Computed values

formula & space group & system & theory & remark & result \\
\hline
rhombohedral O3Te & R-3c, No. 167 & substitutional molybdenum impurity at the tellurium site, in equilibrium with the phases into which the crystal would decompose & r2SCAN with HSE06 band edges & - & E_f(q = 0, EF = E_VBM) 0.43 eV \\
rhombohedral MoO12Sc6 & R-3, No. 148 & interstitial scandium, in the growth that favours it most & r2SCAN with HSE06 band edges & further charges may be stable & E_f(q = +1, EF = E_VBM) 0.99 eV \\